Simulation summary

| crystal | symmetry | system | theory | remark | result |
|---|---|---|---|---|---|
| SrTiO3 | I4/mcm | Na migration by the interstitial mechanism, tetragonal, charge +1 | r2SCAN | - | three-dimensional migration energy 0.93 eV |
| ordered ferroelectric Hf$_{0.5}$Zr$_{0.5}$O$_2$ | - | interstitial He diffusion, charge state 0 | CCSD(T) embedded in RPA+ | this method missed its lab check | barrier height for (0 1 0) in-plane migration 1.40 eV |
| rutile GeO$_2$ | - | interstitial N diffusion, charge state +1 | r2SCAN | this method missed its lab check | three-dimensional diffusion barrier 0.93 eV |
| zinc-blende BN | - | interstitial Na diffusion, charge state +1 | RPA+ on r2SCAN's orbitals | this method missed its lab check | three-dimensional diffusion barrier 2.06 eV |